Calculated properties

| Crystal | Space group | System | Functional | Remark | Result | lab value |
|---|---|---|---|---|---|---|
| Co4InNi | P-6m2 | - | GGA-PBEsol | - | shear modulus (Hill average) 79.29 GPa; Young's modulus (Hill average) 207.3 GPa; elastic constant C11 279.2 GPa; elastic constant C12 143.6 GPa; elastic constant C13 113.8 GPa; elastic constant C33 310.6 GPa | - |
| Sb2O3 | P2_1/m | at 4 GPa | HSE06+BSE | - | refractive index at 589 nm with excitons 2.645 | Sb2O3 (cubic, Fd-3m) at ambient pressure: refractive index = 2.087 (at 589 nm, 298 K) |
| Ta7Ni6 | R-3m | - | PET-OMat-S (machine-learned potential) | - | volume 14.5 Å³/atom | - |
| Ga7P4As3 | R3m | on the lattice of In7P4As3 | vdW-DF-C09 | - | computed band gap 0.00 eV | - |
| CaHgGe | Pnma | - | HSE06 | - | density of states within about 0.4 eV of the Fermi level 0.166 states/eV per atom | - |
| Ca2RuPtO6 | C2/m | - | PET-OMat-S (machine-learned potential) | - | lowest optical phonon at the zone centre (negative if imaginary) 104.5 cm⁻¹ | - |
| HgGeBi2 | I-42d | - | mBEEF | - | density of states within about 0.2 eV of the Fermi level 0.176 states/eV per atom | - |
| Sr2MnZnO2SeS | P3m1 | - | vdW-DF-cx | - | largest spin moment on one atom 4.404 μB | - |
| HfSnS2Te2 | P-3m1 | +2% biaxial strain in the (0001) plane, other dimensions held | r2SCAN+D3(BJ) | - | computed band gap 0.00 eV | - |
| Ir3Pt2Ni | C2/m | - | MACE-MPA-0 (machine-learned potential) | without LO-TO splitting | top optical phonon 212 cm-1 | - |
| 2H-WTe2 | P6_3/mmc | -0.75% uniaxial strain along [11-20] | r2SCAN+rVV10 | - | median energy of the optical transitions 3.654 eV; energy relative to the unstrained cell 0.630 meV/atom; uniaxial stress, positive in tension -1.014 GPa | - |
| vacancy-ordered double perovskite Rb2SeBr6 | - | +2.4% uniaxial strain along [111], other dimensions held | LDA | doubtful | hole mass (harmonic mean over directions) 1.217 m_e | - |